Simulation summary

At the SCAN+rVV10 level, orthorhombic B1 C3 Co2 in Fmmm, orthorhombic (remark: doubtful: it includes the strain energy of another functional's geometry) shows a formation energy of 0.3 eV/atom.
According to hybrid DFT (HSE06), trigonal As1 Pd2 Te3 in P-3m1, trigonal has a formation energy of -0.3 eV/atom.